compound  system  functional  remark  Ge-Si distance at the transition state (a bond that the reaction forms) [Å]  H-Si distance at the transition state (a bond that the reaction forms) [Å]  Ge-H distance at the transition state (a bond that the reaction breaks) [Å]  lower bound on the transition state's imaginary frequency [cm-1]
otherwise hydrogen-terminated Si(001) 2x1 surface with rebonded SB-type steps  reaction GeH3C4H9(g) → GeH2C4H9* + H* (dissociative adsorption) at two neighbouring rebonded atoms at a step's foot (bare Si and bare Si), 4.73 nm² cell  r2SCAN+rVV10  the saddle may be that of another motion  3.49  1.71  1.70  31